Calculated properties

## MoGa₂Al in I4/mmm
TM results
density of states within about 0.2 eV of the Fermi energy: 0.805 states/eV per atom
mean Fermi velocity ⟨vF⟩: 3.206 10⁵ m/s

## Cd₂SnSiN₄ in I4̄
PBEsol results
directionally averaged hole effective mass (harmonic mean): 0.988 m_0
arithmetic mean of the Voigt and Reuss shear moduli: 65.19 GPa
modulus of elasticity (Hill average): 171.6 GPa
C11: 220.5 GPa
C12: 122.1 GPa

## PtAlPb in F4̄3m
HSE06 results
volume per atom: 21.0 Å³/atom

## Sr₂RuZnO₆ in I4/m
PBEsol results
volume per atom: 12.0 Å³/atom

## TiIr₂Cu in P4/mmm
WC results
density of states within about 0.2 eV of the Fermi energy: 0.838 states/eV per atom
mean Fermi velocity ⟨vF⟩: 2.951 10⁵ m/s

## Mg₂Zr₃O₈ in C2/m
r²SCAN results
static dielectric constant: 18.4

## RbKAuAs in P21/m
r2SCAN+D3(BJ)-ATM results
remark: doubtful
ε∞ (isotropic average): 6.334
mean long-wavelength refractive index: 2.517

## Na4Au2PSb in Amm2
evGW0@r2SCAN results
calculated direct gap Eg,dir: 0.686 eV